DFT results

When Sc-doped wurtzite AlN (33.3% of cations replaced), dopants in full columns along [0001] (unstrained Al₃₂Sc₁₆N₄₈ supercell) is calculated with r2SCAN+rVV10, the average Born effective charge of Al perpendicular to the c axis is 2.65 e, the mean c-axis Born effective charge of Al is 2.67 e, the average Born effective charge of Sc perpendicular to the c axis is 3.02 e, the mean c-axis Born effective charge of Sc is 3.29 e, the average Born effective charge of N perpendicular to the c axis is -2.77 e and the mean c-axis Born effective charge of N is -2.88 e.

When Pca21-phase ZrO₂ doped with 6.25% Al and 3.12% Ge (cation-site basis) and containing 1.56% compensating O vacancies (O-site basis) (fully relaxed, single Zr₂₉Al₂GeO₆₃ SQS) is calculated with r2SCAN+rVV10 (remark: the polar phase is strongly distorted), the mean Z* of Al is 3.35 e, the mean Z* of Zr is 5.32 e, the mean Z* of Ge is 4.44 e and the mean Z* of O is -2.63 e.

We ran r2SCAN+rVV10 on wurtzite AlN doped with B (16.7% of all cation sites), with the dopants filling adjacent c-planes in sequence (unstrained Al₄₀B₈N₄₈ supercell) and found that its average Born effective charge of Al perpendicular to the c axis is 2.56 e, its mean c-axis Born effective charge of Al is 2.77 e, its average Born effective charge of B perpendicular to the c axis is 2.17 e, its mean c-axis Born effective charge of B is 2.22 e, its average Born effective charge of N perpendicular to the c axis is -2.49 e and its mean c-axis Born effective charge of N is -2.68 e.

When wurtzite Al₀.₇₅Sc₀.₂₅N with 16.7% Y on the cation sublattice ((0001) film, εxx = εyy = -2%, single SQS cell (Al₂₈Sc₁₂Y₈N₄₈)) is calculated with r2SCAN+rVV10, the average Born effective charge of Al perpendicular to the c axis is 2.64 e, the mean c-axis Born effective charge of Al is 2.71 e, the average Born effective charge of Y perpendicular to the c axis is 3.26 e, the mean c-axis Born effective charge of Y is 3.34 e, the average Born effective charge of Sc perpendicular to the c axis is 3.04 e and the mean c-axis Born effective charge of Sc is 3.25 e.

We ran r2SCAN+rVV10 on wurtzite AlN alloyed with B and Gd at 12.5% and 12.5% of the cation sites, respectively (fully relaxed, single Al₃₆B₆Gd₆N₄₈ SQS) and found that its average Born effective charge of Al perpendicular to the c axis is 2.60 e, its mean c-axis Born effective charge of Al is 2.73 e, its average Born effective charge of Gd perpendicular to the c axis is 3.34 e, its mean c-axis Born effective charge of Gd is 3.39 e, its average Born effective charge of B perpendicular to the c axis is 2.23 e and its mean c-axis Born effective charge of B is 2.43 e.

When tetragonal P42/nmc Hf₀.₅Zr₀.₅O₂ with Al and Ta substituting 6.25% and 6.25% of the cations, respectively (fully relaxed, single Hf₁₄Zr₁₄Al₂Ta₂O₆₄ SQS) is calculated with r2SCAN+rVV10 (remark: the tetragonal cell is distorted, and is tetragonal only on average), the mean Z* of Al is 3.25 e, the mean Z* of Hf is 5.23 e, the mean Z* of Zr is 5.31 e, the mean Z* of Ta is 6.15 e and the mean Z* of O is -2.60 e.

When polar orthorhombic HfO₂ (space group 29) with cation-site Al at 6.25% and compensating O vacancies on 1.56% of the O sublattice ((111) film, εxx = εyy = -1%, single SQS cell (Hf₃₀Al₂O₆₃)) is calculated with r2SCAN+rVV10, the mean Z* of Al is 3.35 e, the mean Z* of Hf is 5.16 e and the mean Z* of O is -2.56 e.

When 6.25 cat.% Al + 6.25 cat.% Sc co-doped tetragonal Hf₀.₅Zr₀.₅O₂ (P42/nmc) with compensating O vacancies on 3.12% of O sites (fully relaxed, single Hf₁₄Zr₁₄Al₂Sc₂O₆₂ SQS) is calculated with r2SCAN+rVV10 (remark: the tetragonal cell is distorted, and is tetragonal only on average; the cell is held, and may deform if free), the mean Z* of Al is 3.14 e, the mean Z* of Hf is 5.18 e, the mean Z* of Zr is 5.31 e, the mean Z* of Sc is 3.88 e and the mean Z* of O is -2.59 e.

When wurtzite AlN alloyed with Ca and Ti at 8.33% and 8.33% of the cation sites, respectively ((0001) film, εxx = εyy = -1%, single SQS cell (Al₄₀Ca₄Ti₄N₄₈)) is calculated with r2SCAN+rVV10, the average Born effective charge of Al perpendicular to the c axis is 2.58 e, the mean c-axis Born effective charge of Al is 2.72 e, the average Born effective charge of Ca perpendicular to the c axis is 2.19 e, the mean c-axis Born effective charge of Ca is 2.38 e, the average Born effective charge of Ti perpendicular to the c axis is 3.47 e and the mean c-axis Born effective charge of Ti is 3.87 e.

When polar orthorhombic (Pca21) HfO2 with Al on 6.25% of the cation sites and Nb on 6.25% of the cation sites ((001) film at -2% biaxial strain, one quasi-random Hf28Al2Nb2O64 cell) is calculated with r2SCAN+rVV10, the mean Z* of Al is 3.42 e, the mean Z* of Hf is 5.21 e, the mean Z* of Nb is 6.08 e and the mean Z* of O is -2.58 e.

When wurtzite AlN with Mg on 16.7% of the cation sites and Ti on 16.7% of the cation sites ((0001) film at -3% biaxial strain, one quasi-random Al32Mg8Ti8N48 cell) is calculated with r2SCAN+rVV10, the average Born effective charge of Al perpendicular to the c axis is 2.63 e, the mean c-axis Born effective charge of Al is 2.75 e, the average Born effective charge of Mg perpendicular to the c axis is 1.87 e, the mean c-axis Born effective charge of Mg is 2.02 e, the average Born effective charge of Ti perpendicular to the c axis is 3.47 e and the mean c-axis Born effective charge of Ti is 3.61 e.

We ran r2SCAN+rVV10 on wurtzite AlN with Mg on 16.7% of the cation sites and Si on 16.7% of the cation sites ((0001) film at +2% biaxial strain, one quasi-random Al32Mg8Si8N48 cell) and found that its average Born effective charge of Al perpendicular to the c axis is 2.56 e, its mean c-axis Born effective charge of Al is 2.73 e, its average Born effective charge of Mg perpendicular to the c axis is 1.83 e, its mean c-axis Born effective charge of Mg is 2.00 e, its average Born effective charge of Si perpendicular to the c axis is 3.10 e and its mean c-axis Born effective charge of Si is 3.16 e.

When wurtzite AlN with La on 33.3% of the cation sites ((0001) film at -1% biaxial strain, one quasi-random Al32La16N48 cell) is calculated with r2SCAN+rVV10, the average Born effective charge of Al perpendicular to the c axis is 2.64 e, the mean c-axis Born effective charge of Al is 2.76 e, the average Born effective charge of La perpendicular to the c axis is 3.87 e, the mean c-axis Born effective charge of La is 3.94 e, the average Born effective charge of N perpendicular to the c axis is -3.05 e and the mean c-axis Born effective charge of N is -3.15 e.

When wurtzite AlN with 4.17% Cr on the cation sublattice (fully relaxed, single Al₄₆Cr₂N₄₈ SQS) is calculated with r2SCAN+rVV10, the average Born effective charge of Al perpendicular to the c axis is 2.55 e, the mean c-axis Born effective charge of Al is 2.70 e, the average Born effective charge of Cr perpendicular to the c axis is 2.36 e, the mean c-axis Born effective charge of Cr is 2.45 e, the average Born effective charge of N perpendicular to the c axis is -2.54 e and the mean c-axis Born effective charge of N is -2.69 e.

When wurtzite Al0.75Sc0.25N with Ca on 8.33% of the cation sites and Ti on 8.33% of the cation sites (stress-free, one quasi-random Al28Sc12Ti4Ca4N48 cell) is calculated with r2SCAN+rVV10, the average Born effective charge of Al perpendicular to the c axis is 2.66 e, the mean c-axis Born effective charge of Al is 2.78 e, the average Born effective charge of Ti perpendicular to the c axis is 3.49 e, the mean c-axis Born effective charge of Ti is 3.82 e, the average Born effective charge of Sc perpendicular to the c axis is 3.06 e and the mean c-axis Born effective charge of Sc is 3.34 e.

We ran r2SCAN+rVV10 on hexagonal wurtzite AlN with a cation-site Ti fraction of 4.17% and an anion-site C fraction of 4.17% (fully relaxed, single Al₄₆Ti₂C₂N₄₆ SQS) and found that its average Born effective charge of Al perpendicular to the c axis is 2.56 e, its mean c-axis Born effective charge of Al is 2.73 e, its average Born effective charge of Ti perpendicular to the c axis is 2.75 e, its mean c-axis Born effective charge of Ti is 3.58 e, its average Born effective charge of N perpendicular to the c axis is -2.58 e and its mean c-axis Born effective charge of N is -2.72 e.

When wurtzite AlN with 8.33% Y on the cation sublattice ((0001) film, εxx = εyy = 0%, single SQS cell (Al₄₄Y₄N₄₈)) is calculated with r2SCAN+rVV10, the average Born effective charge of Al perpendicular to the c axis is 2.55 e, the mean c-axis Born effective charge of Al is 2.70 e, the average Born effective charge of Y perpendicular to the c axis is 3.20 e, the mean c-axis Born effective charge of Y is 3.35 e, the average Born effective charge of N perpendicular to the c axis is -2.61 e and the mean c-axis Born effective charge of N is -2.76 e.

When wurtzite AlN with Sc on 8.33% of the cation sites ((0001) film at +3% biaxial strain, one quasi-random Al44Sc4N48 cell) is calculated with r2SCAN+rVV10, the average Born effective charge of Al perpendicular to the c axis is 2.57 e, the mean c-axis Born effective charge of Al is 2.76 e, the average Born effective charge of Sc perpendicular to the c axis is 2.90 e, the mean c-axis Born effective charge of Sc is 3.28 e, the average Born effective charge of N perpendicular to the c axis is -2.59 e and the mean c-axis Born effective charge of N is -2.81 e.

We ran r2SCAN+rVV10 on polar orthorhombic (Pca21) ZrO₂ with Al on 6.25% of the cation sites and compensating vacancies on 1.56% of the O sites, with the dopants filling adjacent cation planes in turn, normal to the polar phase's b axis (unstrained Zr₃₀Al₂O₆₃ supercell) and found that its mean Z* of Al is 3.31 e, its mean Z* of Zr is 5.33 e and its mean Z* of O is -2.64 e.

We ran r2SCAN+rVV10 on In-doped wurtzite AlN (16.7% of cations replaced), dopants in full columns along [0001] (unstrained Al₄₀In₈N₄₈ supercell) and found that its average Born effective charge of Al perpendicular to the c axis is 2.56 e, its mean c-axis Born effective charge of Al is 2.65 e, its average Born effective charge of In perpendicular to the c axis is 2.64 e, its mean c-axis Born effective charge of In is 3.10 e, its average Born effective charge of N perpendicular to the c axis is -2.58 e and its mean c-axis Born effective charge of N is -2.72 e.

We ran r2SCAN+rVV10 on wurtzite AlN alloyed with In and La at 4.17% and 4.17% of the cation sites, respectively (fully relaxed, single Al₄₄In₂La₂N₄₈ SQS) and found that its average Born effective charge of Al perpendicular to the c axis is 2.56 e, its mean c-axis Born effective charge of Al is 2.71 e, its average Born effective charge of In perpendicular to the c axis is 2.66 e, its mean c-axis Born effective charge of In is 2.71 e, its average Born effective charge of La perpendicular to the c axis is 3.77 e and its mean c-axis Born effective charge of La is 3.87 e.

When wurtzite AlN alloyed with Ca and Ti at 16.7% and 16.7% of the cation sites, respectively ((0001) film, εxx = εyy = +3%, single SQS cell (Al₃₂Ca₈Ti₈N₄₈)) is calculated with r2SCAN+rVV10, the average Born effective charge of Al perpendicular to the c axis is 2.68 e, the mean c-axis Born effective charge of Al is 2.83 e, the average Born effective charge of Ca perpendicular to the c axis is 2.16 e, the mean c-axis Born effective charge of Ca is 2.30 e, the average Born effective charge of Ti perpendicular to the c axis is 3.39 e and the mean c-axis Born effective charge of Ti is 3.71 e.

We ran r2SCAN+rVV10 on wurtzite Al₀.₆₇Sc₀.₃₃N with 16.7% La on the cation sublattice ((0001) film, εxx = εyy = -1%, single SQS cell (Al₂₄Sc₁₆La₈N₄₈)) and found that its average Born effective charge of Al perpendicular to the c axis is 2.68 e, its mean c-axis Born effective charge of Al is 2.70 e, its average Born effective charge of Sc perpendicular to the c axis is 3.10 e, its mean c-axis Born effective charge of Sc is 3.37 e, its average Born effective charge of La perpendicular to the c axis is 3.92 e and its mean c-axis Born effective charge of La is 3.93 e.

When wurtzite Al₀.₇₅Sc₀.₂₅N with 2.08% La on the cation sublattice (fully relaxed, single Al₃₅Sc₁₂LaN₄₈ SQS) is calculated with r2SCAN+rVV10, the average Born effective charge of Al perpendicular to the c axis is 2.62 e, the mean c-axis Born effective charge of Al is 2.74 e, the average Born effective charge of Sc perpendicular to the c axis is 3.01 e, the mean c-axis Born effective charge of Sc is 3.26 e, the average Born effective charge of La perpendicular to the c axis is 3.82 e and the mean c-axis Born effective charge of La is 3.87 e.

We ran r2SCAN+rVV10 on wurtzite Al0.67Sc0.33N with La on 8.33% of the cation sites ((0001) film at +1% biaxial strain, one quasi-random Al28Sc16La4N48 cell) and found that its average Born effective charge of Al perpendicular to the c axis is 2.68 e, its mean c-axis Born effective charge of Al is 2.76 e, its average Born effective charge of Sc perpendicular to the c axis is 3.04 e, its mean c-axis Born effective charge of Sc is 3.36 e, its average Born effective charge of La perpendicular to the c axis is 3.82 e and its mean c-axis Born effective charge of La is 3.75 e.

When wurtzite AlN alloyed with Zn and Sn at 8.33% and 8.33% of the cation sites, respectively (fully relaxed, single Al₄₀Zn₄Sn₄N₄₈ SQS) is calculated with r2SCAN+rVV10, the average Born effective charge of Al perpendicular to the c axis is 2.56 e, the mean c-axis Born effective charge of Al is 2.70 e, the average Born effective charge of Zn perpendicular to the c axis is 1.79 e, the mean c-axis Born effective charge of Zn is 1.94 e, the average Born effective charge of Sn perpendicular to the c axis is 3.18 e and the mean c-axis Born effective charge of Sn is 3.57 e.

We ran r2SCAN+rVV10 on wurtzite AlN with 16.7% B on the cation sublattice (fully relaxed, single Al₄₀B₈N₄₈ SQS) and found that its average Born effective charge of Al perpendicular to the c axis is 2.54 e, its mean c-axis Born effective charge of Al is 2.72 e, its average Born effective charge of B perpendicular to the c axis is 2.31 e, its mean c-axis Born effective charge of B is 2.32 e, its average Born effective charge of N perpendicular to the c axis is -2.50 e and its mean c-axis Born effective charge of N is -2.65 e.

We ran r2SCAN+rVV10 on wurtzite AlN alloyed with Ca and Zr at 12.5% and 12.5% of the cation sites, respectively (fully relaxed, single Al₃₆Ca₆Zr₆N₄₈ SQS) and found that its average Born effective charge of Al perpendicular to the c axis is 2.61 e, its mean c-axis Born effective charge of Al is 2.73 e, its average Born effective charge of Zr perpendicular to the c axis is 3.79 e, its mean c-axis Born effective charge of Zr is 4.10 e, its average Born effective charge of Ca perpendicular to the c axis is 2.13 e and its mean c-axis Born effective charge of Ca is 2.23 e.

When wurtzite Al₀.₇₅Sc₀.₂₅N with 8.33% La on the cation sublattice ((0001) film, εxx = εyy = -1%, single SQS cell (Al₃₂Sc₁₂La₄N₄₈)) is calculated with r2SCAN+rVV10, the average Born effective charge of Al perpendicular to the c axis is 2.63 e, the mean c-axis Born effective charge of Al is 2.74 e, the average Born effective charge of La perpendicular to the c axis is 3.82 e, the mean c-axis Born effective charge of La is 3.83 e, the average Born effective charge of Sc perpendicular to the c axis is 3.09 e and the mean c-axis Born effective charge of Sc is 3.29 e.

We ran r2SCAN+rVV10 on wurtzite AlN with 16.7% Sc on the cation sublattice ((0001) film, εxx = εyy = -2%, single SQS cell (Al₄₀Sc₈N₄₈)) and found that its average Born effective charge of Al perpendicular to the c axis is 2.57 e, its mean c-axis Born effective charge of Al is 2.69 e, its average Born effective charge of Sc perpendicular to the c axis is 3.00 e, its mean c-axis Born effective charge of Sc is 3.17 e, its average Born effective charge of N perpendicular to the c axis is -2.64 e and its mean c-axis Born effective charge of N is -2.77 e.

When wurtzite AlN alloyed with Zn and Zr at 8.33% and 8.33% of the cation sites, respectively (fully relaxed, single Al₄₀Zn₄Zr₄N₄₈ SQS) is calculated with r2SCAN+rVV10, the average Born effective charge of Al perpendicular to the c axis is 2.58 e, the mean c-axis Born effective charge of Al is 2.74 e, the average Born effective charge of Zn perpendicular to the c axis is 1.80 e, the mean c-axis Born effective charge of Zn is 1.99 e, the average Born effective charge of Zr perpendicular to the c axis is 3.81 e and the mean c-axis Born effective charge of Zr is 4.40 e.

We ran r2SCAN+rVV10 on wurtzite Al0.67Sc0.33N with Gd on 2.08% of the cation sites (stress-free, one quasi-random Al31Sc16GdN48 cell) and found that its average Born effective charge of Al perpendicular to the c axis is 2.64 e, its mean c-axis Born effective charge of Al is 2.76 e, its average Born effective charge of Sc perpendicular to the c axis is 3.01 e, its mean c-axis Born effective charge of Sc is 3.26 e, its average Born effective charge of Gd perpendicular to the c axis is 3.14 e and its mean c-axis Born effective charge of Gd is 3.10 e.